Calculated properties

| Formula | Symmetry | System | Theory | Net spin on all the Ga atoms [electrons] | Net spin on all the In atoms [electrons] | Net spin on all the N atoms [electrons] | Net spin on all the O atoms [electrons] | Net spin on all the Si atoms [electrons] | Net spin on all the Zn atoms [electrons] |
|---|---|---|---|---|---|---|---|---|---|
| GaInO4Zn | P2/m, monoclinic | N(O)–Si(Ga) complex, Ga and Zn arranged in rows, defect charge +1, total spin 1/2, O position surrounded by 2 Ga and 2 Zn at an average distance of 2.03 Å, approximate point group C1 | PBEsol on HSE06 geometries | 0.00 | 0.00 | 0.70 | 0.27 | 0.00 | 0.04 |